DFT results

1. WMo2Cr in #216: MACE-MPA-0 (machine-learned potential) longitudinal sound speed in the polycrystalline material 6.356 km/s, isotropic aggregate VS 3.141 km/s, θD^el 427.5 K
2. Ta2NbIr in #131, platinum atom occupying an iridium lattice site, sublattice concentration 1/8: HSE06 near-Fermi-level density of states (DOS, window half-width ≈ 0.4 eV) 0.458 states/eV per atom
3. (100) Tl2HgSnTe4 surface in #121, d_slab = 16.8 Å: r2SCAN EA 4.6 eV
4. (001) AlVO4 surface in #12, d_slab = 12.1 Å: PET-MAD-S 1.6 (machine-learned potential) surface energy per unit area 0.6 J m-2